Simulation summary

2H-PbI2 (P-3m1, trigonal) was studied in r2SCAN+rVV10, where its lowest optical-branch frequency at the BZ center (negative for an imaginary mode) equals 59.24 1/cm. Within MACE-MPA-0 (machine-learned potential), MoNi2Cu (I4/mmm) is found to have a lowest optical-branch frequency at the BZ center (negative for an imaginary mode) of 153.3 1/cm. FePd3Ni12 (P4/mmm) was studied in EAM (force field), where its lowest optical-branch frequency at the BZ center (negative for an imaginary mode) equals 71.53 1/cm. GaAl2PAs2 (Imm2, orthorhombic) (-3% biaxial strain parallel to (100)) was studied in PBEsol, where its lowest optical-branch frequency at the BZ center (negative for an imaginary mode) equals 86.16 1/cm, its ε∞ (isotropic average) equals 9.998 and its n_avg (long-wavelength limit, mean over directions) equals 3.162. Within PET-OMat-S (machine-learned potential), Nb3Co4Ge4 (Immm, orthorhombic) is found to have a lowest optical-branch frequency at the BZ center (negative for an imaginary mode) of 50.23 1/cm. Nb2Cr4Mo3 (P-3m1, trigonal) was studied in SevenNet-0 (machine-learned potential), where its lowest optical-branch frequency at the BZ center (negative for an imaginary mode) equals 85.53 1/cm. Within PBEsol, Ta8Si (I4/mmm) is found to have a lowest optical-branch frequency at the BZ center (negative for an imaginary mode) of 50.18 1/cm. Ti2Ta5 (R-3m, rhombohedral) was studied in MACE-MPA-0 (machine-learned potential), where its lowest optical-branch frequency at the BZ center (negative for an imaginary mode) equals 38.74 1/cm.